Relaxed structures from a DFT study of B substituting for Si at the coincidence interface of Si-terminated CoSi2(111) with Ti(0001)

They can include metastable forms and reference structures, such as a clean host or a free molecule. Learned potentials proposed many of the starting structures, and made any amorphous part.

A periodic cell (BCo35Si69Ti48), relaxed in r2SCAN with the first 33 atoms held:
153
Lattice="9.3964 3.255 0 -7.5171 6.51 0 0 0 24.5495" pbc="T T T"
Ti -2.582 3.976 19.993
Ti -0.262 5.551 19.993
Ti -2.786 6.772 19.993
Ti 3.938 2.813 20.149
Ti 2.344 4.962 20.149
Ti 5.002 5.268 20.149
Ti 0.181 2.94 20.342
Ti -5.064 4.898 20.342
Ti -0.746 8.461 20.342
Ti 1.876 1.006 20.948
Ti 7.598 4.386 20.948
Ti 1.81 7.652 20.948
Si 1.96 3.298 22.224
Si 5.571 3.313 22.224
Si 3.753 6.433 22.224
Si 0.003 0.008 22.316
Si -1.723 3.297 22.284
Si -3.803 6.368 22.284
Si -0.104 6.634 22.284
Co 3.776 2.086 22.809
Co -1.877 5.433 22.825
Co 1.795 5.466 22.809
Co 5.712 5.491 22.809
Co 0.103 2.148 22.915
Co -5.711 5.361 22.915
Co -0.022 8.79 22.915
Si -3.765 4.341 23.73
Si 0.013 4.343 23.73
Si 3.761 4.348 23.66
Si -1.878 7.614 23.73
Si 1.922 1.044 23.759
Si 7.541 4.407 23.759
Si 1.82 7.592 23.759
Si 3.775 2.193 0.641
Si -1.868 5.459 0.643
Si 1.879 5.459 0.642
Si 5.655 5.471 0.644
Si 0.034 2.209 0.689
Si -5.635 5.439 0.687
Si -0.004 8.735 0.689
Co -3.741 4.379 1.441
Co 0.012 4.386 1.444
Co 3.771 4.377 1.376
Co -1.872 7.63 1.444
Co 1.912 1.119 1.454
Co 7.524 4.402 1.455
Co 1.875 7.62 1.454
Si 0.012 0.045 2.213
Si -1.864 3.314 2.221
Si 1.899 3.303 2.212
Si 5.644 3.303 2.213
Si -3.736 6.547 2.224
Si 3.771 6.545 2.206
Si 0.001 6.551 2.225
Si -3.736 4.419 3.744
Si 3.782 4.414 3.715
Si 1.901 1.163 3.752
Si 0.028 4.423 3.751
Si 7.537 4.424 3.753
Si -1.859 7.678 3.75
Si 1.901 7.673 3.752
Co 0.017 0.082 4.508
Co -1.854 3.341 4.517
Co 1.911 3.336 4.516
Co 5.66 3.341 4.518
Co -3.739 6.594 4.521
Co 0.025 6.603 4.526
Co 3.783 6.585 4.506
Si 0.026 2.256 5.277
Si 3.788 2.258 5.298
Si -5.62 5.507 5.266
Si -1.854 5.517 5.27
Si 1.905 5.509 5.282
Si 5.662 5.513 5.283
Si 0.022 8.774 5.303
Si 0.02 0.118 6.803
Si -1.844 3.386 6.805
Si 1.918 3.365 6.819
Si 5.672 3.379 6.819
Si -3.727 6.636 6.816
Si 0.04 6.645 6.824
Si 3.793 6.626 6.81
Co 0.02 2.282 7.581
Co 3.81 2.287 7.624
Co 1.914 5.544 7.588
Co -5.622 5.554 7.561
Co -1.84 5.565 7.566
Co 5.687 5.559 7.598
Co 0.03 8.82 7.624
Si -3.733 4.499 8.321
Si 0.028 4.457 8.333
Si 3.804 4.471 8.344
Si 1.913 1.216 8.358
Si 7.545 4.469 8.411
Si -1.818 7.718 8.422
Si 1.907 7.726 8.382
Si 0.008 2.274 9.814
Si -5.619 5.61 9.825
Si -1.821 5.557 9.815
Si 1.898 5.554 9.841
Si 5.727 5.634 9.836
Si 3.851 2.321 9.895
Si 0.044 8.878 9.893
Co -3.714 4.581 10.63
Co 1.896 1.247 10.7
Co -0.037 4.403 10.665
Co 3.847 4.529 10.682
Co 1.927 7.789 10.725
Co 7.504 4.583 10.849
Co -1.724 7.682 10.811
B -1.962 3.563 11.017
Si 3.78 6.679 11.208
Si 1.945 3.437 11.301
Si -3.679 6.792 11.343
Si 0.087 0.188 11.508
Si 5.646 3.415 11.489
Si 0.206 6.428 11.458
Ti -0.472 2.664 12.427
Ti -1.913 5.308 12.582
Ti 5.874 6.162 12.57
Ti 0.038 8.55 12.624
Ti -5.297 5.489 12.729
Ti 2.151 1.724 13.252
Ti 3.786 4.331 13.284
Ti 2.199 6.84 13.318
Ti 1.018 4.524 13.446
Ti -2.617 8.146 13.429
Ti 6.922 4.276 13.641
Ti -0.042 0.189 14.15
Ti 4.504 7.213 15.027
Ti -1.925 3.542 15.099
Ti -3.182 6.051 15.133
Ti -0.467 6.059 15.158
Ti 0.6 2.727 15.432
Ti -0.861 8.656 15.442
Ti 3.337 2.714 15.582
Ti 2.654 5.347 15.614
Ti 5.441 4.614 15.699
Ti -5.645 6.885 15.729
Ti 1.807 7.883 15.842
Ti 8.398 3.919 16.466
Ti -2.727 7.908 17.415
Ti 0.791 4.69 17.485
Ti 5.43 6.564 17.547
Ti -1.937 5.267 17.569
Ti 3.706 4.317 17.908
Ti 0.024 7.434 17.855
Ti -1.194 2.587 18.04
Ti -4.649 6.05 18.021
Ti 1.782 2.108 18.116
Ti 6.361 3.659 18.204
Ti 2.723 7.028 18.277
Ti 1.868 9.738 19.003

A periodic cell (BCo35Si69Ti48), relaxed in r2SCAN with the first 33 atoms held:
153
Lattice="9.3964 3.255 0 -7.5171 6.51 0 0 0 24.5495" pbc="T T T"
Ti -2.582 3.976 19.993
Ti -0.262 5.551 19.993
Ti -2.786 6.772 19.993
Ti 3.938 2.813 20.149
Ti 2.344 4.962 20.149
Ti 5.002 5.268 20.149
Ti 0.181 2.94 20.342
Ti -5.064 4.898 20.342
Ti -0.746 8.461 20.342
Ti 1.876 1.006 20.948
Ti 7.598 4.386 20.948
Ti 1.81 7.652 20.948
Si 1.96 3.298 22.224
Si 5.571 3.313 22.224
Si 3.753 6.433 22.224
Si 0.003 0.008 22.316
Si -1.723 3.297 22.284
Si -3.803 6.368 22.284
Si -0.104 6.634 22.284
Co 3.776 2.086 22.809
Co -1.877 5.433 22.825
Co 1.795 5.466 22.809
Co 5.712 5.491 22.809
Co 0.103 2.148 22.915
Co -5.711 5.361 22.915
Co -0.022 8.79 22.915
Si -3.765 4.341 23.73
Si 0.013 4.343 23.73
Si 3.761 4.348 23.66
Si -1.878 7.614 23.73
Si 1.922 1.044 23.759
Si 7.541 4.407 23.759
Si 1.82 7.592 23.759
Si 3.756 2.169 0.641
Si -1.889 5.436 0.643
Si 1.857 5.434 0.643
Si 5.635 5.446 0.643
Si 0.012 2.184 0.687
Si -5.657 5.413 0.688
Si -0.024 8.709 0.688
Co -3.766 4.349 1.443
Co -0.016 4.356 1.443
Co 3.749 4.35 1.375
Co -1.895 7.603 1.445
Co 1.888 1.089 1.452
Co 7.499 4.372 1.455
Co 1.85 7.588 1.454
Si -1.895 3.278 2.225
Si 1.872 3.27 2.203
Si 5.616 3.271 2.213
Si 9.381 3.264 2.211
Si -3.764 6.513 2.223
Si -0.028 6.515 2.226
Si 3.743 6.512 2.209
Si 1.848 1.101 3.748
Si -3.794 4.356 3.748
Si -0.035 4.359 3.747
Si 3.732 4.357 3.714
Si 7.486 4.361 3.753
Si -1.915 7.616 3.751
Si 1.843 7.606 3.752
Co -1.92 3.272 4.526
Co 1.852 3.274 4.501
Co 5.605 3.28 4.519
Co 9.363 3.265 4.504
Co -3.8 6.526 4.521
Co -0.039 6.527 4.526
Co 3.724 6.52 4.511
Si -0.033 2.183 5.254
Si 3.726 2.189 5.279
Si -5.679 5.435 5.286
Si -1.922 5.442 5.28
Si 1.843 5.438 5.281
Si 5.595 5.442 5.311
Si -0.036 8.697 5.288
Si -1.957 3.276 6.823
Si 1.837 3.276 6.801
Si 5.596 3.283 6.823
Si 9.348 3.269 6.799
Si -3.822 6.537 6.815
Si -0.059 6.528 6.82
Si 3.704 6.529 6.813
Co -0.058 2.185 7.539
Co 3.718 2.195 7.588
Co -5.697 5.439 7.594
Co 1.827 5.446 7.59
Co -1.962 5.454 7.582
Co 5.561 5.452 7.644
Co -0.035 8.695 7.597
Si 1.829 1.106 8.338
Si -0.078 4.357 8.302
Si 3.688 4.348 8.384
Si -3.834 4.372 8.414
Si 7.453 4.364 8.361
Si -1.924 7.627 8.377
Si 1.844 7.609 8.408
Si -0.062 2.193 9.764
Si 1.808 5.398 9.829
Si -1.981 5.476 9.834
Si -0.005 8.717 9.84
Si 3.692 2.192 9.855
Si 5.487 5.448 9.924
Si -5.702 5.476 9.867
Co -0.121 4.339 10.602
Co 1.792 1.174 10.659
Co 7.458 4.348 10.699
Co -1.849 7.638 10.729
Co 3.533 4.265 10.782
Co -3.858 4.474 10.796
Co 1.886 7.592 10.789
B 1.725 3.236 10.979
Si 0.003 6.478 11.225
Si -2.078 3.255 11.272
Si -0.052 0.068 11.393
Si 5.498 3.336 11.396
Si -3.714 6.721 11.422
Si 3.701 6.462 11.534
Ti 0.058 2.542 12.388
Ti 1.553 4.882 12.552
Ti -0.094 8.574 12.569
Ti -1.706 5.358 12.73
Ti -5.521 5.729 12.719
Ti 2.581 2.228 12.91
Ti 6.992 4.705 13.327
Ti -3.833 3.646 13.359
Ti 4.2 4.574 13.416
Ti -2.516 8.235 13.471
Ti 2.167 7.228 13.576
Ti -0.221 0.363 14.114
Ti 0.831 3.331 15.036
Ti -0.229 6.22 15.149
Ti -1.827 3.767 15.229
Ti -3.08 6.197 15.18
Ti 6.753 2.449 15.422
Ti 1.975 0.813 15.46
Ti -5.089 4.494 15.484
Ti 3.518 2.981 15.553
Ti 2.652 5.6 15.601
Ti 5.65 4.962 15.744
Ti 1.856 8.342 16.139
Ti -0.739 1.133 16.437
Ti -2.693 8.097 17.433
Ti 0.864 4.746 17.488
Ti -1.869 5.442 17.646
Ti -3.92 3.509 17.709
Ti 3.761 4.381 17.889
Ti -4.752 6.16 17.891
Ti 0.049 7.497 17.876
Ti -1.223 2.798 18.019
Ti 1.898 2.212 18.1
Ti 6.577 3.707 18.125
Ti 2.756 7.011 18.309
Ti 0.004 0.016 18.986

A periodic cell (BCo35Si69Ti48), relaxed in r2SCAN with the first 33 atoms held:
153
Lattice="9.3964 3.255 0 -7.5171 6.51 0 0 0 24.5495" pbc="T T T"
Ti -2.582 3.976 19.993
Ti -0.262 5.551 19.993
Ti -2.786 6.772 19.993
Ti 3.938 2.813 20.149
Ti 2.344 4.962 20.149
Ti 5.002 5.268 20.149
Ti 0.181 2.94 20.342
Ti -5.064 4.898 20.342
Ti -0.746 8.461 20.342
Ti 1.876 1.006 20.948
Ti 7.598 4.386 20.948
Ti 1.81 7.652 20.948
Si 1.96 3.298 22.224
Si 5.571 3.313 22.224
Si 3.753 6.433 22.224
Si 0.003 0.008 22.316
Si -1.723 3.297 22.284
Si -3.803 6.368 22.284
Si -0.104 6.634 22.284
Co 3.776 2.086 22.809
Co -1.877 5.433 22.825
Co 1.795 5.466 22.809
Co 5.712 5.491 22.809
Co 0.103 2.148 22.915
Co -5.711 5.361 22.915
Co -0.022 8.79 22.915
Si -3.765 4.341 23.73
Si 0.013 4.343 23.73
Si 3.761 4.348 23.66
Si -1.878 7.614 23.73
Si 1.922 1.044 23.759
Si 7.541 4.407 23.759
Si 1.82 7.592 23.759
Si 3.77 2.167 0.639
Si -1.875 5.434 0.642
Si 1.872 5.433 0.639
Si 5.65 5.445 0.64
Si 0.03 2.182 0.686
Si -5.641 5.411 0.686
Si -0.01 8.707 0.686
Co -3.748 4.347 1.441
Co 3.764 4.348 1.37
Co 0.004 4.354 1.441
Co -1.879 7.599 1.442
Co 1.908 1.086 1.452
Co 7.518 4.371 1.453
Co 1.867 7.586 1.452
Si 0.005 0.007 2.204
Si -1.873 3.277 2.219
Si 1.893 3.267 2.201
Si 5.636 3.268 2.204
Si -3.743 6.508 2.224
Si -0.008 6.512 2.221
Si 3.763 6.509 2.203
Si 1.892 1.091 3.748
Si -3.752 4.348 3.745
Si 0.012 4.351 3.744
Si 3.767 4.352 3.706
Si 7.525 4.357 3.749
Si -1.877 7.608 3.747
Si 1.88 7.6 3.748
Co 0.007 0.006 4.494
Co -1.87 3.27 4.517
Co 1.899 3.264 4.498
Co 5.642 3.274 4.504
Co -3.751 6.516 4.524
Co 0.001 6.519 4.52
Co 3.762 6.513 4.502
Si 0.014 2.178 5.254
Si 3.772 2.178 5.282
Si -5.634 5.428 5.269
Si -1.874 5.434 5.294
Si 1.885 5.428 5.275
Si 5.643 5.44 5.279
Si 0.004 8.692 5.264
Si 0.009 0.005 6.786
Si -1.864 3.277 6.811
Si 1.906 3.259 6.799
Si 5.647 3.283 6.805
Si -3.746 6.512 6.819
Si -0.004 6.518 6.814
Si 3.757 6.515 6.804
Co 0.023 2.175 7.543
Co 3.792 2.168 7.598
Co -5.636 5.426 7.57
Co -1.874 5.435 7.611
Co 1.868 5.424 7.584
Co 5.65 5.466 7.592
Co 0.004 8.695 7.561
Si 3.77 4.353 8.296
Si 7.524 4.357 8.342
Si 1.904 1.087 8.353
Si -0.009 4.336 8.388
Si -3.76 4.378 8.415
Si -1.847 7.595 8.411
Si 1.883 7.6 8.352
Si 0.016 2.144 9.75
Si 1.856 5.442 9.849
Si -5.659 5.457 9.82
Si 0.035 8.705 9.79
Si 3.799 2.134 9.873
Si -1.874 5.438 9.887
Si 5.666 5.476 9.861
Co 3.778 4.362 10.594
Co 1.839 1.055 10.7
Co -0.052 4.259 10.75
Co 7.586 4.321 10.681
Co 1.887 7.679 10.697
Co -3.795 4.462 10.8
Co -1.759 7.583 10.795
B 1.911 9.735 11.193
Si 1.954 3.263 11.267
Si 5.632 3.318 11.316
Si 3.708 6.5 11.326
Si -2.041 3.217 11.427
Si 0.165 6.392 11.434
Si -3.717 6.704 11.52
Ti -0.023 1.979 12.303
Ti 0.191 8.75 12.42
Ti -5.791 5.578 12.544
Ti -1.802 5.426 12.75
Ti 3.819 4.37 13.19
Ti -4.009 3.498 13.313
Ti 0.951 4.437 13.348
Ti 2.385 1.751 13.38
Ti 5.045 1.775 13.384
Ti 6.845 4.532 13.401
Ti 2.011 6.869 13.416
Ti -0.182 0.251 14.213
Ti -1.874 3.648 15.134
Ti -3.197 6.142 15.149
Ti -0.385 6.042 15.242
Ti -0.816 8.725 15.346
Ti 0.664 2.821 15.449
Ti 4.144 7.688 15.406
Ti 5.474 4.714 15.544
Ti 2.688 5.408 15.513
Ti 3.44 2.806 15.591
Ti -5.708 7.089 15.894
Ti 1.695 8.001 15.958
Ti 8.334 4.065 16.449
Ti -2.703 7.983 17.431
Ti -3.781 3.291 17.502
Ti 0.922 4.774 17.535
Ti -1.89 5.358 17.639
Ti 3.757 4.413 17.878
Ti 0.035 7.498 17.915
Ti -1.094 2.7 18.003
Ti -4.609 6.037 17.958
Ti 1.869 2.137 18.189
Ti 6.398 3.748 18.163
Ti 2.795 7.002 18.231
Ti -7.49 6.494 18.98

A periodic cell (BCo35Si69Ti48), relaxed in r2SCAN with the first 33 atoms held:
153
Lattice="9.3964 3.255 0 -7.5171 6.51 0 0 0 24.5495" pbc="T T T"
Ti -2.582 3.976 19.993
Ti -0.262 5.551 19.993
Ti -2.786 6.772 19.993
Ti 3.938 2.813 20.149
Ti 2.344 4.962 20.149
Ti 5.002 5.268 20.149
Ti 0.181 2.94 20.342
Ti -5.064 4.898 20.342
Ti -0.746 8.461 20.342
Ti 1.876 1.006 20.948
Ti 7.598 4.386 20.948
Ti 1.81 7.652 20.948
Si 1.96 3.298 22.224
Si 5.571 3.313 22.224
Si 3.753 6.433 22.224
Si 0.003 0.008 22.316
Si -1.723 3.297 22.284
Si -3.803 6.368 22.284
Si -0.104 6.634 22.284
Co 3.776 2.086 22.809
Co -1.877 5.433 22.825
Co 1.795 5.466 22.809
Co 5.712 5.491 22.809
Co 0.103 2.148 22.915
Co -5.711 5.361 22.915
Co -0.022 8.79 22.915
Si -3.765 4.341 23.73
Si 0.013 4.343 23.73
Si 3.761 4.348 23.66
Si -1.878 7.614 23.73
Si 1.922 1.044 23.759
Si 7.541 4.407 23.759
Si 1.82 7.592 23.759
Si 3.768 2.171 0.643
Si -1.874 5.439 0.644
Si 1.872 5.435 0.641
Si 5.646 5.452 0.644
Si 0.026 2.183 0.69
Si -5.643 5.418 0.686
Si -0.016 8.712 0.687
Co -3.748 4.361 1.448
Co 0.007 4.355 1.445
Co 3.763 4.351 1.376
Co -1.883 7.605 1.447
Co 1.864 7.594 1.449
Co 1.906 1.088 1.458
Co 7.508 4.373 1.458
Si 0 0.013 2.212
Si -1.873 3.284 2.215
Si 1.893 3.268 2.224
Si 5.631 3.27 2.233
Si -0.009 6.517 2.218
Si 3.762 6.516 2.191
Si -3.745 6.521 2.256
Si 0.027 4.353 3.749
Si 3.766 4.353 3.711
Si -1.88 7.617 3.75
Si 1.874 7.615 3.744
Si 1.884 1.099 3.752
Si -3.751 4.386 3.755
Si 7.503 4.355 3.756
Co -0.006 0.02 4.505
Co -1.868 3.282 4.503
Co 1.914 3.254 4.536
Co -0.004 6.531 4.512
Co 3.76 6.526 4.481
Co 5.618 3.26 4.557
Co -3.753 6.566 4.582
Si 5.647 5.455 5.247
Si 0.003 2.187 5.267
Si -5.641 5.445 5.254
Si -1.873 5.444 5.291
Si 1.88 5.442 5.253
Si 0.002 8.693 5.289
Si 3.766 2.196 5.41
Si -0.009 0.015 6.797
Si -1.863 3.297 6.8
Si 1.896 3.262 6.822
Si -0.015 6.529 6.805
Si 3.761 6.551 6.767
Si 5.652 3.251 6.85
Si -3.744 6.584 6.881
Co -5.636 5.445 7.543
Co 5.665 5.46 7.54
Co 0 2.198 7.566
Co 1.848 5.449 7.552
Co -1.885 5.462 7.599
Co 0.007 8.682 7.604
Co 3.775 2.23 7.927
Si 3.766 4.459 8.151
Si 1.838 1.081 8.303
Si -3.759 4.35 8.341
Si -0.023 4.349 8.384
Si 7.542 4.345 8.35
Si 1.912 7.595 8.361
Si -1.825 7.587 8.486
Si 0.015 2.164 9.833
Si 5.655 5.338 9.799
Si 1.868 5.373 9.814
Si -5.59 5.492 9.777
B 4.257 1.921 9.942
Si -1.863 5.356 9.853
Si 0.139 8.605 9.873
Co 3.744 3.903 10.286
Co 2.047 1.258 10.567
Co -3.805 4.337 10.685
Co 7.578 4.253 10.693
Co 2.056 7.561 10.711
Co -0.096 4.271 10.785
Co -1.627 7.459 10.828
Si -3.635 6.682 11.237
Si 5.634 3.182 11.264
Si 3.81 6.12 11.288
Si -2.095 3.147 11.378
Si 1.887 3.402 11.425
Si -7.344 6.54 11.362
Si 0.279 6.33 11.53
Ti -5.331 5.315 12.429
Ti -0.132 2.286 12.597
Ti -1.919 5.374 12.707
Ti 0.097 8.548 12.664
Ti 2.35 1.502 13.224
Ti 3.745 4.197 13.196
Ti 6.784 4.463 13.287
Ti 2.291 6.787 13.304
Ti -2.551 8.173 13.322
Ti 5.325 6.541 13.422
Ti 0.913 4.621 13.519
Ti -7.177 6.555 14.134
Ti -3.436 6.274 15.131
Ti -1.99 3.843 15.246
Ti -0.64 6.25 15.168
Ti 6.487 2.312 15.413
Ti 0.501 2.856 15.427
Ti 4.032 7.749 15.43
Ti 3.185 2.603 15.515
Ti 5.234 4.615 15.532
Ti 2.666 5.377 15.612
Ti 1.491 7.864 15.811
Ti 7.932 4.369 15.859
Ti 1.189 0.45 16.445
Ti 0.759 4.887 17.417
Ti -3.784 3.291 17.471
Ti -2.761 8.131 17.48
Ti -1.917 5.477 17.647
Ti -1.031 2.733 17.937
Ti 3.837 4.288 17.89
Ti -4.616 6.107 17.997
Ti 0.073 7.499 17.993
Ti 1.909 2.34 18.142
Ti 2.858 7.078 18.148
Ti 6.569 3.826 18.208
Ti 1.871 9.745 18.986

A periodic cell (BCo35Si69Ti48), relaxed in r2SCAN with the first 33 atoms held:
153
Lattice="9.3964 3.255 0 -7.5171 6.51 0 0 0 24.5495" pbc="T T T"
Ti -2.582 3.976 19.993
Ti -0.262 5.551 19.993
Ti -2.786 6.772 19.993
Ti 3.938 2.813 20.149
Ti 2.344 4.962 20.149
Ti 5.002 5.268 20.149
Ti 0.181 2.94 20.342
Ti -5.064 4.898 20.342
Ti -0.746 8.461 20.342
Ti 1.876 1.006 20.948
Ti 7.598 4.386 20.948
Ti 1.81 7.652 20.948
Si 1.96 3.298 22.224
Si 5.571 3.313 22.224
Si 3.753 6.433 22.224
Si 0.003 0.008 22.316
Si -1.723 3.297 22.284
Si -3.803 6.368 22.284
Si -0.104 6.634 22.284
Co 3.776 2.086 22.809
Co -1.877 5.433 22.825
Co 1.795 5.466 22.809
Co 5.712 5.491 22.809
Co 0.103 2.148 22.915
Co -5.711 5.361 22.915
Co -0.022 8.79 22.915
Si -3.765 4.341 23.73
Si 0.013 4.343 23.73
Si 3.761 4.348 23.66
Si -1.878 7.614 23.73
Si 1.922 1.044 23.759
Si 7.541 4.407 23.759
Si 1.82 7.592 23.759
Si 3.769 2.169 0.641
Si -1.875 5.435 0.643
Si 1.872 5.436 0.641
Si 5.65 5.445 0.643
Si 0.029 2.183 0.69
Si -5.641 5.413 0.689
Si -0.01 8.708 0.688
Co -3.748 4.347 1.444
Co 3.762 4.35 1.375
Co 0.004 4.357 1.444
Co -1.88 7.601 1.443
Co 1.906 1.088 1.456
Co 7.518 4.371 1.457
Co 1.867 7.591 1.456
Si 0.005 0.011 2.221
Si -1.871 3.278 2.226
Si 1.89 3.268 2.211
Si 5.635 3.269 2.207
Si -3.744 6.51 2.226
Si -0.008 6.516 2.224
Si 3.762 6.511 2.207
Si 3.759 4.352 3.714
Si -1.879 7.612 3.748
Si 1.887 1.094 3.756
Si -3.746 4.348 3.75
Si 0.011 4.357 3.75
Si 7.526 4.36 3.756
Si 1.879 7.614 3.755
Co 0.005 0.02 4.522
Co -1.858 3.268 4.528
Co 1.886 3.261 4.515
Co 5.64 3.275 4.507
Co -3.754 6.516 4.526
Co 0.001 6.529 4.522
Co 3.76 6.52 4.506
Si 0.011 2.181 5.325
Si 3.769 2.181 5.28
Si -5.636 5.435 5.278
Si -1.872 5.438 5.292
Si 1.882 5.433 5.271
Si 5.644 5.443 5.272
Si 0.002 8.699 5.282
Si -0.002 0.027 6.819
Si -1.848 3.275 6.823
Si 1.884 3.252 6.816
Si 5.651 3.288 6.811
Si -3.751 6.517 6.824
Si -0.003 6.526 6.82
Si 3.755 6.528 6.809
Co 3.781 2.168 7.588
Co -5.644 5.448 7.578
Co -1.865 5.434 7.601
Co 1.861 5.423 7.574
Co 5.663 5.473 7.574
Co -0.001 8.703 7.584
Co 0.011 2.179 7.673
Si 3.776 4.361 8.262
Si 1.863 1.122 8.403
Si -0.008 4.3 8.428
Si -3.765 4.392 8.386
Si 7.551 4.372 8.405
Si -1.853 7.597 8.401
Si 1.883 7.601 8.352
B 0.06 2.204 9.748
Si 3.799 2.163 9.847
Si 1.864 5.427 9.823
Si -5.654 5.486 9.839
Si 5.654 5.485 9.819
Si 0.024 8.699 9.833
Si -1.872 5.444 9.862
Co 3.801 4.374 10.545
Co 1.819 1.157 10.685
Co -0.074 4.231 10.731
Co 7.555 4.358 10.702
Co 1.899 7.6 10.691
Co -3.8 4.503 10.756
Co -1.772 7.57 10.786
Si 1.986 3.343 11.255
Si 5.612 3.304 11.317
Si 3.777 6.494 11.297
Si 1.89 9.744 11.348
Si -2.124 3.241 11.353
Si 0.157 6.334 11.413
Si -3.736 6.739 11.431
Ti -0.063 2.333 12.269
Ti -0.06 8.532 12.573
Ti -1.863 5.396 12.729
Ti -5.516 5.502 12.671
Ti 3.84 4.348 13.199
Ti 2.321 1.732 13.308
Ti 6.897 4.534 13.337
Ti 2.107 6.925 13.298
Ti 4.921 1.713 13.433
Ti 1.018 4.549 13.416
Ti 5.415 6.674 13.38
Ti -0.185 0.229 14.137
Ti -1.872 3.644 15.164
Ti -3.234 6.097 15.174
Ti -0.478 6.09 15.221
Ti 0.632 2.818 15.381
Ti 4.127 7.71 15.445
Ti -0.885 8.744 15.389
Ti 5.49 4.685 15.542
Ti 2.76 5.459 15.514
Ti 3.371 2.844 15.576
Ti -5.713 7.099 15.852
Ti 1.606 7.907 15.861
Ti 8.374 4.029 16.432
Ti 0.901 4.817 17.45
Ti -2.753 7.992 17.42
Ti -3.784 3.299 17.488
Ti -1.916 5.365 17.65
Ti 3.756 4.422 17.886
Ti 0.006 7.491 17.927
Ti -1.102 2.703 17.995
Ti -4.645 6.074 18
Ti 6.409 3.739 18.149
Ti 1.846 2.19 18.154
Ti 2.778 7.032 18.209
Ti -7.497 6.515 18.984

A periodic cell (BCo35Si69Ti48), relaxed in r2SCAN with the first 33 atoms held:
153
Lattice="9.3964 3.255 0 -7.5171 6.51 0 0 0 24.5495" pbc="T T T"
Ti -2.582 3.976 19.993
Ti -0.262 5.551 19.993
Ti -2.786 6.772 19.993
Ti 3.938 2.813 20.149
Ti 2.344 4.962 20.149
Ti 5.002 5.268 20.149
Ti 0.181 2.94 20.342
Ti -5.064 4.898 20.342
Ti -0.746 8.461 20.342
Ti 1.876 1.006 20.948
Ti 7.598 4.386 20.948
Ti 1.81 7.652 20.948
Si 1.96 3.298 22.224
Si 5.571 3.313 22.224
Si 3.753 6.433 22.224
Si 0.003 0.008 22.316
Si -1.723 3.297 22.284
Si -3.803 6.368 22.284
Si -0.104 6.634 22.284
Co 3.776 2.086 22.809
Co -1.877 5.433 22.825
Co 1.795 5.466 22.809
Co 5.712 5.491 22.809
Co 0.103 2.148 22.915
Co -5.711 5.361 22.915
Co -0.022 8.79 22.915
Si -3.765 4.341 23.73
Si 0.013 4.343 23.73
Si 3.761 4.348 23.66
Si -1.878 7.614 23.73
Si 1.922 1.044 23.759
Si 7.541 4.407 23.759
Si 1.82 7.592 23.759
Si 3.767 2.167 0.643
Si -1.876 5.433 0.645
Si 1.87 5.434 0.643
Si 5.649 5.443 0.643
Si 0.027 2.182 0.691
Si -5.643 5.41 0.691
Si -0.012 8.706 0.691
Co -3.749 4.345 1.446
Co 3.762 4.348 1.377
Co 0.002 4.355 1.446
Co -1.882 7.598 1.446
Co 1.904 1.085 1.458
Co 7.517 4.37 1.458
Co 1.865 7.588 1.458
Si 0.003 0.007 2.224
Si -1.873 3.276 2.232
Si 1.89 3.266 2.212
Si 5.634 3.267 2.212
Si -3.745 6.507 2.232
Si -0.01 6.513 2.232
Si 3.761 6.509 2.212
Si 3.762 4.349 3.716
Si 1.89 1.087 3.759
Si -3.755 4.345 3.753
Si 0.006 4.352 3.754
Si 7.523 4.359 3.76
Si -1.881 7.606 3.754
Si 1.871 7.602 3.76
Co 0.003 0.009 4.523
Co -1.871 3.273 4.536
Co 1.889 3.26 4.513
Co 5.64 3.27 4.513
Co -3.749 6.508 4.535
Co -0.01 6.518 4.536
Co 3.755 6.514 4.513
Si 0.007 2.178 5.288
Si 3.766 2.175 5.284
Si -5.637 5.428 5.288
Si -1.877 5.432 5.337
Si 1.878 5.428 5.284
Si 5.639 5.437 5.284
Si 0 8.691 5.288
Si 0.002 0.009 6.821
Si -1.876 3.284 6.833
Si 1.881 3.256 6.818
Si 5.646 3.269 6.819
Si -3.741 6.508 6.831
Si -0.017 6.511 6.833
Si 3.753 6.522 6.819
Co -0.007 2.185 7.59
Co 3.78 2.161 7.59
Co -5.626 5.436 7.589
Co 1.854 5.425 7.591
Co 5.645 5.459 7.591
Co 0 8.678 7.59
Co -1.879 5.434 7.691
Si 3.759 4.348 8.285
Si 1.871 1.105 8.368
Si 7.513 4.333 8.369
Si -3.728 4.387 8.437
Si -0.049 4.352 8.436
Si -1.858 7.558 8.437
Si 1.896 7.605 8.368
Si -0.04 2.16 9.845
Si 3.782 2.166 9.838
B -1.88 5.434 9.784
Si 1.858 5.42 9.838
Si -5.631 5.476 9.845
Si 5.64 5.459 9.839
Si 0.037 8.662 9.844
Co 3.759 4.349 10.588
Co 1.84 1.138 10.716
Co -0.134 4.3 10.738
Co 7.499 4.29 10.716
Co -3.73 4.487 10.739
Co -1.771 7.511 10.739
Co 1.94 7.614 10.716
Si 5.578 3.239 11.307
Si 1.888 3.327 11.306
Si 0.161 6.369 11.349
Si 3.812 6.48 11.307
Si -2.088 3.197 11.355
Si -3.709 6.732 11.352
Si 0.001 0.007 11.454
Ti -0.149 2.39 12.603
Ti -1.877 5.434 12.613
Ti -5.376 5.458 12.603
Ti -0.11 8.449 12.601
Ti 3.76 4.348 13.203
Ti 2.262 1.634 13.333
Ti 6.86 4.406 13.333
Ti 2.158 7.005 13.334
Ti 4.902 1.744 13.41
Ti 0.935 4.661 13.406
Ti 5.444 6.638 13.409
Ti 0 0.003 14.095
Ti -1.842 3.826 15.16
Ti -3.284 6.21 15.162
Ti -0.498 6.268 15.157
Ti 6.556 2.328 15.437
Ti 0.614 2.94 15.436
Ti 4.116 7.783 15.437
Ti 3.291 2.827 15.536
Ti 5.315 4.705 15.538
Ti 2.676 5.52 15.535
Ti 1.622 0.628 16.027
Ti 8.055 4.359 16.027
Ti 1.609 8.069 16.036
Ti -3.706 3.33 17.448
Ti 0.863 4.901 17.446
Ti -2.785 8.073 17.448
Ti -1.874 5.434 17.611
Ti 3.759 4.347 17.901
Ti -1.048 2.738 17.976
Ti -4.626 6.061 17.974
Ti 0.044 7.5 17.976
Ti 1.909 2.238 18.186
Ti 6.514 3.797 18.182
Ti 2.864 7.007 18.183
Ti 0.001 0.009 18.86
